Simulation summary

Formula	Case	Theory	Remark	Average W 4f core-level shift in the initial-state approximation, relative to the mean binding energy inside the electrode [eV]	Minimum initial-state contribution to the W 4f binding-energy shift, measured from the mean line inside the electrode [eV]	Maximum initial-state W 4f core-level shift relative to the mean line inside the electrode [eV]
Hf0.5Zr0.5O2 (orthorhombic) between two W(001) contacts	model's 4 W atoms bonded to twelve W in the electrode in a stack	PBEsol on r2SCAN geometries	atoms' shifts narrowly missed their lab check; one small model of the interface	-0.07	-0.14	-0.02
amorphous HfO2 sandwiched between two W(110) electrodes	model's 2 W atoms bonded to eight W and two O in the electrode in a stack	PBEsol on r2SCAN geometries	atoms' shifts narrowly missed their lab check; one small model of the interface; the stack has a lower, rebuilt form	0.49	0.41	0.58